Calculated properties

compound	space group	case	method	remark	result
CaRu2As2	I4/mmm	r2SCAN lattice parameters and atomic positions	LAK	-	ballistic conductance per area (across the (001) plane) 0.437 ×10¹⁵ S/m²; ballistic conductance per area (across the (100) plane) 0.327 ×10¹⁵ S/m²; ballistic conductance per area (across the (110) plane) 0.316 ×10¹⁵ S/m²; ballistic conductance per area (across the (101) plane) 0.343 ×10¹⁵ S/m²; ballistic conductance per area (across the (111) plane) 0.326 ×10¹⁵ S/m²
an SnS-type monolayer of SnSe	-	at -1% biaxial strain, relaxed from a polar start	r²SCAN+rVV10	not checked against measurements	lattice constant along the armchair axis 4.437 Å; lattice constant along the zigzag axis 4.134 Å; thickness between its outer atomic planes 2.96 Å; polar displacement of the metals along the armchair axis 0.329 Å; in-plane 2D polarization 293 pC/m; effective charge of a metal atom over its polar displacement 5.1 e
methylated amorphous SiO2 (a model of SiOCH), with 2.8 Si-CH3 and 1.4 OH per nm²	-	triethylaluminium adsorbed on a full inhibitor layer of (dimethylamino)trimethylsilane (bound by SiMe3(NMe2) + H* → SiC3H9* + C2H7N; 0.7 per nm²), 1.45 nm² cell	transition-state theory on ωB97M-V//r²SCAN+rVV10	not checked against measurements; one patch of a glass that a learned potential made; the slab may have a lower form; with estimated vibrations	Arrhenius activation energy of molecular desorption (250 °C) 0.86 eV; log10 of the rate constant of molecular desorption in s⁻¹ (150 °C) 9.2; log10 of the rate constant of molecular desorption in s⁻¹ (250 °C) 11.2; log10 of the rate constant of molecular desorption in s⁻¹ (350 °C) 12.5
AlN(0001), with NH2 on three in four of the top Al atoms and NH3 on the rest	-	reaction N-H* + hexyne → N-(hexyne·H)* (hexyne = 3-hexyne), 1.00 nm² cell	r²SCAN+rVV10	this method missed its lab check on barriers; a higher saddle may lie on the way; a lower path may exist; the polar slab has an unscreened field	activation barrier (from the adsorbed state) 1.91 eV; transition-state energy (relative to the separated reactants) 1.37 eV
amorphous InGaZnO4 of low density (5.24 g/cm³)	-	Zn atom (bonded to 4 O at 1.90 to 2.10 Å), defect-free, quenched sample 6	r²SCAN with semicore states	such values missed their lab check; a learned potential made the glass	quadrupole coupling C_Q of ⁶⁷Zn 24.0 MHz
reactant complex of the gas-phase ligand exchange Cu(acac)2 + Zn(C2H5)2 → Cu(C2H5)(acac) + Zn(C2H5)(acac)	-	doublet; acac: acetylacetonate	ωB97X-D3(BJ)	-	Cu-O distance (bond that the reaction breaks) 1.92 Å; Cu-O Mayer bond order (bond that the reaction breaks) 1.11; Zn-C distance (bond that the reaction breaks) 1.99 Å; Zn-C Mayer bond order (bond that the reaction breaks) 0.96; Cu-C distance (bond that the reaction forms) 4.19 Å; Cu-C Mayer bond order (bond that the reaction forms) 0.00
cyclic CH(SiI)CHCHCHCH adsorbed on the Si-terminated TiSi(210) surface (lattice parameters b < c < a)	-	-	rev-vdW-DF2	-	net Bader charge on the adsorbate -0.51 e; work function change on adsorption (one adsorbate per 0.97 nm²) -0.32 eV; highest harmonic wavenumber of the adsorbate 3135 cm-1
N2H4(ad) → 2 NH2(ad) on Rh(111) (CH2CHCH2 precoverage: 2.0 nm⁻²)	-	slab cell with a surface area of 1.01 nm²	rev-vdW-DF2	this method missed its lab check on clean surfaces' barriers; any barrier to entering the layer is left out	energy of the transition state relative to the gas-phase reactant -0.87 eV
MoO2Cl2 adsorbed on fluorinated monoclinic HfO2(001) with 7.6 bridging F per nm²	-	adsorbed as the whole molecule, 0.95 per square nanometre	r²SCAN+rVV10	not checked against measurements; partly dissociated, with a bond stretched by over 18%; one of several forms of this termination; the surface is metastable, as it has a lower form	adsorption energy (negative if bound) -2.22 eV
non-crystalline Si3N4 with 4.3 surface NH2 and 4.3 surface NH per square nanometer	-	reaction [C2H3O2]* + Ru(tmm)(CO)3 → [C2H3O2]Ru(tmm)(CO)2* + CO (Ru(tmm)(CO)3 = tricarbonyl(trimethylenemethane)ruthenium) at a full inhibitor layer of acetic acid (bound by AcOH + NH2* → C2H3O2* + NH3; 4.3 per nm²), less one molecule per cell,, in-plane cell area 1.16 nm²	r²SCAN+rVV10	an unconfirmed saddle; one patch of a glass that a learned potential made; the slab has a lower form	reacting Ru-O distance at the transition state 2.68 Å; reacting Ru-C distance at the transition state 2.78 Å
adsorbate-free Mo(110)	-	surface Mo atom (bonded to 10 Mo, and to Br of the adsorbate; level with the adsorbate-free surface's top heavy atom; one of 6 alike) beside reacted Br2 (split into 2 × Br (on Mo)), surface concentration Γ = 0.89 nm⁻²	PBEsol ΔSCF on r²SCAN+rVV10 geometries	other products may be lower	core-level Mo 3d5/2 binding energy (from the Fermi level, calibrated to one measured line) 227.71 eV; core-level Mo 3d5/2 binding-energy shift (relative to the substrate's own line) -0.19 eV
antipolar orthorhombic (Pbca) ZrO2 doped with 6.25 cat.% Sc, charge-compensated by oxygen vacancies on 1.56% of the O sites	-	εxx = εyy = +3% referred to the polar phase's (111) plane, this phase's own lowest-energy orientation, one SQS realization, Zr30Sc2O63	r²SCAN+rVV10	not checked against measurements	shortest edge of the pseudocubic cell 5.105 Å; middle edge of the pseudocubic cell 5.159 Å; longest edge of the pseudocubic cell 5.307 Å